Calculated properties

## SiCl2OH* dissociation to SiClOH* and Cl* on Mo/Si-terminated t-MoSi2(110)
r2SCAN+rVV10//rev-vdW-DF2 results
remark: the same calculation in rev-vdW-DF2 missed its lab check; the saddle is mainly another motion than the bond's breaking
activation barrier relative to the adsorbed reactant: 0.02 eV

## Si2H6(ads) → 2 SiH3(ads) on NiSi(111) with Ni/Si termination
RPBE//rev-vdW-DF2 results
remark: the reactant is unbound in this method, so this means little
activation barrier relative to the adsorbed reactant: 0.62 eV

## cleavage of the Al–N(CH3)2 bond in adsorbed Al(N(CH3)2)Cl2, yielding AlCl2* + N(CH3)2*, on Al/Rh-terminated RhAl(110)
RPBE//rev-vdW-DF2 results
activation barrier relative to the adsorbed reactant: 0.80 eV
transition-state energy referenced to the vapor-phase reactant: -0.20 eV

## dissociation of adsorbed PH3 into adsorbed PH2 and adsorbed H on the Ru/Si-terminated (110) surface of CsCl-type RuSi
rev-vdW-DF2 results
remark: this method missed its lab check; the saddle is mainly another motion than the bond's breaking
activation barrier relative to the adsorbed reactant: 0.28 eV
transition-state energy referenced to the vapor-phase reactant: -1.19 eV

## CH3CH2CH2CH3* dissociation to CH3CH2CH2CH2* + H* at the (0001) surface of cobalt
r2SCAN+rVV10//rev-vdW-DF2 results
remark: the same calculation in rev-vdW-DF2 missed its lab check
activation barrier relative to the adsorbed reactant: 0.94 eV
transition-state energy referenced to the vapor-phase reactant: 0.39 eV

## the reaction SiCl3I* → SiCl2I* + Cl* on Co/Si-terminated CoSi(100)
r2SCAN+rVV10//rev-vdW-DF2 results
remark: the same calculation in rev-vdW-DF2 missed its lab check; DFT didn't follow the whole path; the slab's lower magnetic state isn't used
activation barrier relative to the adsorbed reactant: 0.25 eV
transition-state energy referenced to the vapor-phase reactant: -0.90 eV

## the reaction Mo(NH2)Br4* → MoBr4* + NH2* on Mo/N-terminated β-Mo2N(001)
RPBE//rev-vdW-DF2 results
activation barrier relative to the adsorbed reactant: 0.93 eV

## SiH3CH2CHCH2* dissociation to SiH2CH2CHCH2* + H* on Ni-terminated δ-Ni2Si(100) (cell axes ordered b < a < c)
r2SCAN+rVV10//rev-vdW-DF2 results
remark: the same calculation in rev-vdW-DF2 missed its lab check; it probably has a faster way to split
activation barrier relative to the adsorbed reactant: 0.02 eV
transition-state energy referenced to the vapor-phase reactant: -3.17 eV

## Rh(CH2CHCH2)(CO)2* ⟶ Rh(CH2CCH2)(CO)2* + H* at the Si-terminated (011) facet of RhSi (MnP structure type, lattice constants b < a < c)
optB88-vdW//rev-vdW-DF2 results
remark: the same calculation in rev-vdW-DF2 missed its lab check; the barrier may be too low, as DFT didn't follow the whole path
activation barrier relative to the adsorbed reactant: 1.81 eV
transition-state energy referenced to the vapor-phase reactant: -0.92 eV

## CH3CC(O)CHC(a) → CH3C(a) + CCHCO(a) on the ruthenium (0001) surface
r2SCAN+rVV10//rev-vdW-DF2 results
remark: the same calculation in rev-vdW-DF2 missed its lab check
activation barrier relative to the adsorbed reactant: 0.34 eV

## transfer of one H atom from adsorbed cyclo[CCHCHCHCH] to the surface, giving cyclo[CCCHCHCH]*, on the aluminum-terminated (100) facet of RuAl
RPBE//rev-vdW-DF2 results
activation barrier relative to the adsorbed reactant: 1.88 eV

## the reaction CH3NH2* → CH3NH* + H* on Si-terminated HfSi(210) (axes b < c < a)
rev-vdW-DF2 results
remark: this method missed its lab check
activation barrier relative to the adsorbed reactant: 1.12 eV
transition-state energy referenced to the vapor-phase reactant: -0.37 eV

## dissociation of adsorbed NH3 into adsorbed NH2 and H on CH2CHCH2-precovered Mo(110) (2.7 CH2CHCH2 per nm²), 1.12 nm² cell
RPBE//rev-vdW-DF2 results
remark: the barrier may be too high, as the path starts above the reactants' lowest state
activation barrier relative to the adsorbed reactant: 0.97 eV
E_TS − E(separately adsorbed products): 1.79 eV
coverage-induced shift of the transition-state energy from its clean-surface value, both relative to the gas phase: 0.42 eV

## CH3CHOH* dissociation to CH2CHOH* + H* at the (110) surface of tungsten
RPBE//rev-vdW-DF2 results
activation barrier relative to the adsorbed reactant: 0.49 eV

## reaction AlH(iPr-amd)* → Al(iPr-amd)* + H* on Al/Ni-terminated NiAl(110), iPr-amd: N,N'-diisopropylacetamidinate
optB88-vdW//rev-vdW-DF2 results
remark: the same calculation in rev-vdW-DF2 missed its lab check
activation barrier relative to the adsorbed reactant: 0.12 eV

## scission of SiHN(CH3)2* into SiN(CH3)2* and H* on the (011) face of IrSi terminated by Si (axes b < a < c)
optB88-vdW//rev-vdW-DF2 results
remark: the same calculation in rev-vdW-DF2 missed its lab check; the saddle has no imaginary mode on a rigid slab
activation barrier relative to the adsorbed reactant: 1.07 eV

## decomposition of adsorbed Ta(NH3) to adsorbed Ta(NH2) and adsorbed H on the nitrogen-terminated (10-11) face of ε-TaN
optB88-vdW//rev-vdW-DF2 results
remark: the same calculation in rev-vdW-DF2 missed its lab check; the barrier may be too low, as DFT didn't follow the whole path
activation barrier relative to the adsorbed reactant: 0.35 eV

## reaction Ir(MeCp)(cod)* → Ir(cyclo[C(CH2)CHCHCHCH])(cod)* + H* on Ir(111) precovered with 0.6 (MeCp) per nm², 1.61 nm² cell, cod: 1,5-cyclooctadiene
optB88-vdW//rev-vdW-DF2 results
remark: the same calculation in rev-vdW-DF2 missed its lab check on clean surfaces' barriers
activation barrier relative to the adsorbed reactant: 0.91 eV

## surface reaction Nb(CH3)3Cl_ads → Nb(CH3)2Cl_ads + CH3_ads on NbSi2(10-12), Si termination
RPBE//rev-vdW-DF2 results
remark: the path may rise further; the barrier may be too low, as DFT didn't follow the whole path; only an estimate, as no saddle converged
activation barrier relative to the adsorbed reactant: 0.04 eV

## loss of one H atom from adsorbed SiH2F to the surface, forming SiHF* and H*, on Si-terminated TaSi2(10-12)
rev-vdW-DF2 results
remark: this method missed its lab check; the surface itself rearranges
activation barrier relative to the adsorbed reactant: 0.19 eV

## reaction Al(CH3CH(CH2)CH3)3* → Al(CH3CH(CH2)CH3)2* + CH3CH(CH2)CH3* on Al-terminated Al3Ta(110)
optB88-vdW//rev-vdW-DF2 results
remark: the same calculation in rev-vdW-DF2 missed its lab check
activation barrier relative to the adsorbed reactant: 0.03 eV
transition-state energy referenced to the vapor-phase reactant: -1.25 eV

## PO* + * → O* + P* on Si-terminated NiSi2(111), with * a surface site
r2SCAN+rVV10//rev-vdW-DF2 results
remark: the same calculation in rev-vdW-DF2 missed its lab check
activation barrier relative to the adsorbed reactant: 0.92 eV

## the reaction C2H4* → 2 CH2* on Si-terminated ZrSi2(021) (axes c < a < b)
rev-vdW-DF2 results
remark: this method missed its lab check
activation barrier relative to the adsorbed reactant: 0.70 eV
transition-state energy referenced to the vapor-phase reactant: -0.55 eV

## the reaction C2H5* → C2H4* + H* on Al/Sc-terminated Al3Sc(111)
optB88-vdW//rev-vdW-DF2 results
remark: the same calculation in rev-vdW-DF2 missed its lab check
activation barrier relative to the adsorbed reactant: 0.80 eV

## CH3N(C)CH2CCH(a) → CH3N(C)CH2C(a) + CH(a) on the nickel (111) surface
RPBE//rev-vdW-DF2 results
activation barrier relative to the adsorbed reactant: 1.22 eV

## *CHOH → *CH + *OH on the Si-terminated (112) facet of tetragonal-phase WSi2
r2SCAN+rVV10//rev-vdW-DF2 results
remark: the same calculation in rev-vdW-DF2 missed its lab check; the surface itself rearranges
activation barrier relative to the adsorbed reactant: 0.54 eV

## reaction Al(acac)* → Al* + acac* on Al/Co-terminated CoAl(110), acac: acetylacetonate
optB88-vdW//rev-vdW-DF2 results
remark: the same calculation in rev-vdW-DF2 missed its lab check
activation barrier relative to the adsorbed reactant: 1.78 eV

## reaction CO* → C* + O* on Si-terminated Mo3Si(110)
rev-vdW-DF2 results
remark: this method missed its lab check; a much lower path may exist
activation barrier relative to the adsorbed reactant: 2.01 eV
transition-state energy referenced to the vapor-phase reactant: 0.32 eV

## CH3C(O)CHC(O)CH2O* dissociation to CH3C(O)CHC(CH2)O* + O* at the (111) surface of copper
r2SCAN+rVV10//rev-vdW-DF2 results
remark: the same calculation in rev-vdW-DF2 missed its lab check
activation barrier relative to the adsorbed reactant: 1.01 eV

## dissociation of adsorbed CH3CCH3 into adsorbed CH3CCH2 and an adsorbed H atom on Al-terminated γ-TiAl(110)
r2SCAN+rVV10//rev-vdW-DF2 results
remark: the same calculation in rev-vdW-DF2 missed its lab check; the slab's lower magnetic state isn't used
activation barrier relative to the adsorbed reactant: 0.88 eV

## reaction Ti(CH3CH(CH3)O)N* → TiN* + CH3CH(CH3)O* on N/Ti-terminated TiN(100)
r2SCAN+rVV10//rev-vdW-DF2 results
remark: the same calculation in rev-vdW-DF2 missed its lab check
activation barrier relative to the adsorbed reactant: 1.75 eV

## CCCC(a) → CCC(a) + C(a) on PtSi(011) (Si termination, b < a < c)
r2SCAN+rVV10//rev-vdW-DF2 results
remark: the same calculation in rev-vdW-DF2 missed its lab check; the surface itself rearranges
activation barrier relative to the adsorbed reactant: 3.15 eV